Within r2SCAN+DMFT at 600 K with a fixed double counting, MoSi2-type FeAl2 (I4/mmm) (double counting: fixed, kelvin: 600, wavelength: 633) is found to have a paramagnetic gap from the DMFT optics calculation of 0.0 eV.
Within r2SCAN+DMFT at 600 K with a fixed double counting, Zr2CoAl3 (R-3m) (double counting: fixed, kelvin: 600, wavelength: 633) is found to have a paramagnetic gap from the DMFT optics calculation of 0.0 eV, a DMFT-calculated reflectivity R at λ = 633 nm of 55 %, an α_DMFT(λ = 633 nm) of 65.3 per μm, a conductivity spectral weight from 0 to 0.5 eV in DMFT, normalised to its band-theory value of 94 %, a DMFT-calculated solar-weighted absorptance of the optically smooth metal of 43 % and a light transmittance τv (metal film, thickness 10 nm, DMFT) of 24 %.